First-principles data

1. NbAgCs2S4 (space group Fddd): HSE06 calculated lowest direct band-gap energy E_dir 3.321 eV
2. cesium hexachlorocerate(IV) (Cs2CeCl6) (space group Fm-3m), (111) surface plane, 12.2 Å thick: HSE06 calculated lowest direct band-gap energy E_dir 3.517 eV